hexagonal Zr₄SnC₂Sb (P-6m2) by HSE -> DOS near E_F (about ±0.2 eV) 0.336 states/eV per atom
monoclinic Sr₂Mo₂CP₂ (C2/m), (100)-plane biaxial strain: +2%, cell clamped out of plane by GGA-PBEsol -> DOS near E_F (about ±0.2 eV) 0.695 states/eV per atom, E_strain 7.842 meV per atom, average in-plane stress (tensile positive) 3.113 GPa
tetragonal Ti₂Nb₃Ru₅ (P4/mmm), pressure: 10 GPa by r2SCAN+SOC -> DOS near E_F (about ±0.2 eV) 0.836 states/eV per atom
tetragonal NiGe₂SeTe₂ (I4/mmm) by r²SCAN (remark: not the ground state; doubtful) -> DOS near E_F (about ±0.2 eV) 0.529 states/eV per atom